At the r2SCAN level, tetragonal NiRuSn<sub>2</sub>Ta<sub>2</sub> in No. 122 shows a mean electron effective mass of 0.65 electron masses. According to PBEsol, Li4Ag4SeS3 in Cm has a mean electron effective mass of 0.23 electron masses. At the HSE06+D3(BJ) level, monoclinic Se<sub>4</sub>SnTe in No. 12 shows a mean electron effective mass of 0.24 electron masses. At the BEEF-vdW level, orthorhombic CsCu<sub>2</sub>Na<sub>4</sub>RbS<sub>4</sub> in No. 65 shows a mean electron effective mass of 0.38 electron masses.